Gd3Au3Sb4 (I-43d): calculated and measured properties

Lattice constant a
- calculated, PBE+U: 10.01 Å
- expt.: 9.864 Å (Au3Y3Sb4 type)